Ba2ZrTiO6 (Fm-3m) was studied in r2SCAN+rVV10, where its hydrogenic acceptor binding energy equals 5.27 meV, its effective Bohr radius of a hydrogenic acceptor equals 15.0 Å and its static dielectric constant for point-charge screening equals 94.3.